| Crystal | Space group | Functional | Transverse wave speed c_T in a polycrystalline solid [km s⁻¹] | θ_D from elastic constants [K] |
|---|---|---|---|---|
| La2Cu4ZnHg3 | C222 | PET-OMat-S (machine-learned potential) | 1.309 | 160.2 |